{"formula": "AlCu", "sg": "C2/m, No. 12", "case": "off-stoichiometric, +0.2 at.% Al, cell angle beta = 125 deg", "xc": "RPBE + transition-state theory with r²SCAN vibrations", "remark": "the same calculation in r2SCAN missed its lab check on diffusion in compounds; leaves out a mechanism that could be faster; a lower path may exist", "diffusion activation energy Q in the b direction at 300 °C for net transport of entire formula units (not tracer diffusion) [eV]": 1.27, "base-10 logarithm of the formula-unit diffusion coefficient for net, non-tracer transport along [010], in cm²/s, at 100 °C": -19.9, "base-10 logarithm of the formula-unit diffusion coefficient for net, non-tracer transport along [010], in cm²/s, at 300 °C": -13.9, "base-10 logarithm of the formula-unit diffusion coefficient for net, non-tracer transport along [010], in cm²/s, at 400 °C": -12.2}
{"formula": "lutetium monosilicide (LuSi)", "sg": "Cmcm, No. 63", "case": "0.2 at% Lu above stoichiometry", "xc": "r²SCAN + transition-state theory with r²SCAN vibrations", "remark": "this method missed its lab check on diffusion in compounds; a lower path may exist", "activation energy for net-transport (non-tracer) diffusion of whole formula units along the a axis at 300 °C [eV]": 4.59, "base-10 logarithm of the formula-unit diffusion coefficient for net, non-tracer transport parallel to a, in cm²/s, at 100 °C": -63.3, "base-10 logarithm of the formula-unit diffusion coefficient for net, non-tracer transport parallel to a, in cm²/s, at 300 °C": -41.7, "base-10 logarithm of the formula-unit diffusion coefficient for net, non-tracer transport parallel to a, in cm²/s, at 400 °C": -35.7, "a-axis Arrhenius prefactor of the formula-unit diffusivity for net mass transport, non-tracer [cm²/s]": 0.05, "activation volume of the non-tracer, net-transport diffusivity of entire formula units in the [100] direction [atomic volumes]": 1.43}